Simulation summary

When AuMoHf2 [P4/mmm] is calculated with r²SCAN (remark: without LO-TO splitting), the highest phonon wavenumber at q = 0 (without LO–TO splitting) is 201 cm-1. We ran AM05 on ZrSnBr6 [R-3] (remark: without LO-TO splitting) and found that its highest phonon wavenumber at q = 0 (without LO–TO splitting) is 194 cm-1.